formula, space group, case, method, remark, result
Ag4Pd5Pt (110), P4/mmm, 3.9 Å thick film, HSE, doubtful, density of states within about 0.2 eV of the Fermi energy 0.440 states/eV per atom
AlAu2Zr (110), Fm-3m, 9.3 Å thick film, r2SCAN+SOC, -, density of states within about 0.2 eV of the Fermi energy 0.594 states/eV per atom
CoBa2N2, C2/m, -, HSE, -, density of states within about 0.2 eV of the Fermi energy 0.171 states/eV per atom; DOS spin polarization near E_F -84.89 %; largest atomic spin magnetic moment 1.707 μ_B
FeLa (11-20), R-3m, 3.9 Å thick film, HSEsol, "doubtful: the run may have ended in a false, metastable or unconverged electronic or spin state", density of states within about 0.2 eV of the Fermi energy 0.772 states/eV per atom; DOS spin polarization near E_F -3.19 %
RhZrMg2 (110), P4mm, 9.2 Å thick film, r²SCAN, -, density of states within about 0.2 eV of the Fermi energy 0.690 states/eV per atom
rock-salt YS, Fm-3m, "(001) surface, 10.9 Å film", DFT-LDA, -, density of states within about 0.2 eV of the Fermi energy 0.500 states/eV per atom
Ag7Cu2, P-1, "(100) surface, 19.2 Å film", GGA-PBEsol, doubtful: a label or description may not fit the structure that was computed, density of states within about 0.2 eV of the Fermi energy 0.268 states/eV per atom
IrFe5 (010), Cmmm, 13.0 Å thick film, r²SCAN, -, density of states within about 0.2 eV of the Fermi energy 0.606 states/eV per atom; DOS spin polarization near E_F -55.31 %; largest atomic spin magnetic moment 3.310 μ_B